First-principles data

LDA gives stannite Ag₂CoSnS₄ a net moment of 0.4 μB/atom.

HSE06 gives AgInTe₂ (space group Pna2₁) a median energy of the optical transitions of 4.433 eV.

PBEsol gives SrRhHgGa₂ (space group P4/mmm) a calculated band gap of 0.0 eV.

r²SCAN predicts that Mn₄P₃ (space group C2/m) (under 9 GPa pressure) has a lattice constant a of 12.66 Å, a lattice constant b of 3.130 Å, a lattice constant c of 8.506 Å, a density of 6.256 g/cm³, a mean distance to the nearest neighbour of 2.247 Å and a shortest distance from Mn to its first shell of neighbours of 2.190 Å.

r2SCAN+D3(BJ) gives SiCl2F3I (space group Cmce) (remark: without LO-TO splitting) a top optical phonon of 1023 cm-1.

rev-vdW-DF2 gives MgSn₃O₄ (space group I4mm) a hole mass (harmonic mean over directions) of 0.920 m_e.

EAM (force field) gives Fe5Pt4Pd (space group Pmmm) (at 4 GPa) a volume of 13 Å³/atom.

LDA predicts that C₁₂H₁₂Br₄CuN₂ (space group P1̄) (biaxially strained by +1.6% in the (100) plane) (remark: doubtful: a missing or small moment may come from starting with too little spin, or none) has a calculated band gap of 0.0 eV.